Calculated properties

| Formula | Symmetry | Theory | Remark | Result |
|---|---|---|---|---|
| La2Pd2Ag | Cmmm | MACE-MPA-0 (machine-learned potential) | without LO-TO splitting | maximum zone-center phonon frequency (no LO-TO splitting) 128 cm-1 |
| Au3Sn | I4/mmm | PBEsol | doubtful: two programs disagree under PBEsol | 193 nm refractive index 1.126 |
| CrB-type YGe | - | optB88-vdW | - | formation energy -0.9 eV per atom |
| Mg2TiO4 | Imma | PBEsol | - | computed direct gap Eg,dir 3.529 eV |